First-principles data

Crystal  System  Functional  Remark  Length of the shortest ruthenium–ruthenium bond [Å]  Longest Ru-Ru bond distance [Å]  Ruthenium–fluorine bond distance to the adsorbate [Å]
Ru(0001)-p(2×2)-O (θ = 1/4, hcp sites)  surface Ru atom (bonded to 9 Ru, and to F of the adsorbate; 1.2 Å below the adsorbate-free surface's top heavy atom; one of 4 alike) beside the adsorbed product of the step WF6 → WF5* + F*, at a coverage of 0.99/nm²  r2SCAN+rVV10  the product may have lower forms  2.56  2.77  2.13